Calculated properties

Sr₄PBr₅ [C2/m, monoclinic] was studied in HSE, where its calculated E_gap equals 2.92 eV.
The (101) facet of intermetallic Sc₅PdGa₄ [P4/mmm, tetragonal] (13.0 Å film) was studied in r²SCAN, where its calculated E_gap equals 0.00 eV.
Within HSE, the (010) facet of Ti₃CN₂ [Cmcm, orthorhombic] (12.7 Å film) is found to have a calculated E_gap of 0.00 eV.
Within GGA-PBEsol, the (112̄0) facet of yttrium hafnium nitride YHf₂N₃ [P3̄m1, trigonal] (8.1 Å film) is found to have a calculated E_gap of 0.00 eV.
Within GGA-PBEsol, the (100) facet of nickel germanide Ni₅Ge [Cmmm, orthorhombic] (5.3 Å film) is found to have a calculated E_gap of 0.00 eV.
The (101̄1) facet of aluminum phosphide AlP₃ [R3̄m, rhombohedral] (10.2 Å film) was studied in HSE, where its calculated E_gap equals 1.15 eV.
Sc4Tl3InSe8 [R-3m] was studied in HSE, where its calculated E_gap equals 0.88 eV.
Within HSE, the (100) facet of CuUPO [P4/nmm, tetragonal] (3.7 Å film) (remark: doubtful) is found to have a calculated E_gap of 0.75 eV.
K₃H₂F [Immm, orthorhombic] was studied in HSE, where its calculated E_gap equals 4.86 eV.
Within HSE, the yttrium platinum zinc silicide Y₃PtZn₃Si₂ [P6̄2m, hexagonal] is found to have a calculated E_gap of 0.00 eV.
Within r²SCAN, intermetallic Zr₂AgAl₂ [P4/mbm, tetragonal] is found to have a calculated E_gap of 0.00 eV.
Within HISS, the (112̄0) facet of cadmium tin sulfide CdSnS₂ [P6₃mc, hexagonal] (10.2 Å film) is found to have a calculated E_gap of 2.38 eV.
Within HSE, the (112̄0) facet of hafnium gold tin nitride Hf₄AuSnN₂ [P6̄m2, hexagonal] (6.5 Å film) is found to have a calculated E_gap of 0.00 eV.
Within HSE, Ti₄SiN₂ [Cmcm, orthorhombic] is found to have a calculated E_gap of 0.00 eV.
Within HSE12s, the (111) facet of Ti₆CSb₂ [Fm3̄m, cubic] (19.1 Å film) is found to have a calculated E_gap of 0.00 eV.
SnZnSCl₂ [Cmcm, orthorhombic] was studied in HSE, where its calculated E_gap equals 3.10 eV.
CrNi3S4 [P-43m] was studied in PBEsol+DMFT, where its calculated E_gap equals 0.00 eV.
The (110) facet of intermetallic Pt₃Pd₂ [I4/mmm, tetragonal] (7.8 Å film) was studied in HSEsol, where its calculated E_gap equals 0.00 eV.
the cadmium tin sulfide Cd₄SnS₅ [I4/mmm, tetragonal] was studied in HSE, where its calculated E_gap equals 0.00 eV.
silicon diselenide (SiSe₂) [I4̄2d, tetragonal] was studied in r²SCAN, where its calculated E_gap equals 2.85 eV. Experiment gives SiSe2 (phase not stated) a band gap of 2.4 eV.
Within sX-LDA, the (001) facet of rubidium tetrabromoaurate (RbAuBr₄) [P2₁/c, monoclinic] (8.7 Å film) is found to have a calculated E_gap of 2.03 eV.
the barium gallium tin hydride BaGaSnH [P3m1, trigonal] was studied in r2SCAN+SOC, where its calculated E_gap equals 0.42 eV.
The (010) facet of intermetallic Ru₂Co₂NiAl₅ [Amm2, orthorhombic] (8.1 Å film) was studied in HSE12s, where its calculated E_gap equals 0.00 eV.
Within BEEF-vdW, FeMn₂GeN [I4/mcm, tetragonal] is found to have a calculated E_gap of 0.00 eV.